First-principles data

1. LaLi4Br5 (R3m): HSEsol total magnetic moment per atom 0.00 μ_B/atom
2. RbYW2O8 (P-3m1): HSE06 total magnetic moment per atom 0.00 μ_B/atom